Simulation summary

According to r2SCAN, As1 C2 Hf3 [P63/mmc] has a band centre from the Fermi level (filled shells, As 4p) of -3.28 eV.
According to r2SCAN+U, Bi2 Ni1 O12 Pb2 Ti3 [P1] has a computed least direct gap of 2.71 eV and a computed band gap with spin-orbit coupling of 2.47 eV.
According to r2SCAN, Ga3 Hf3 Sb3 Ti7 [P-62m] has an interband ε2 (0.5 eV) of 50, an interband ε2 (0.75 eV) of 32, an interband ε2 (1 eV) of 32, an interband ε2 (1.25 eV) of 29, an interband ε2 (1.5 eV) of 27 and an interband ε2 (2 eV) of 22.
According to r2SCAN, Au6 Cu2 Mg1 [C2/m] has an interband ε2 (3 eV) of 8.3 and an interband ε2 (5 eV) of 5.0.